{"compound": "RbZn2BO3F2", "space_group": "R32", "method": "SevenNet-l3i5 (machine-learned potential)", "bulk modulus [GPa]": 27}
{"compound": "cubic Li3Bi", "method": "PBE", "bulk modulus [GPa]": 29}
{"compound": "α-MnS", "space_group": "Fm-3m", "experiment": "bulk modulus 81 GPa (alabandite, isothermal, static compression)", "method": "PBE", "remark": "not the ground state", "bulk modulus [GPa]": 53}
{"compound": "orthorhombic NbTiGe2Si2", "space_group": "F222, no. 22", "method": "PBE", "bulk modulus [GPa]": 141}
{"compound": "monoclinic TaNb2Bi3", "space_group": "Cm, no. 8", "method": "PET-OMat-S+D3(BJ) (machine-learned potential)", "bulk modulus [GPa]": 125}
{"compound": "cubic CaTiO3", "space_group": "Pm-3m", "experiment": "CaTiO3 (perovskite, Pnma): bulk modulus 177 GPa (isotropic aggregate)", "method": "PW91", "bulk modulus [GPa]": 177}
{"compound": "hexagonal RuSe2", "space_group": "P63/mmc, no. 194", "method": "PBE+D3(BJ)", "bulk modulus [GPa]": 55}
{"compound": "B2 AgMg", "space_group": "Pm-3m, no. 221", "experiment": "bulk modulus 66.2 GPa (beta', single crystal, 250 K, from single-crystal elastic constants)", "method": "vdW-DF-C09", "bulk modulus [GPa]": 76}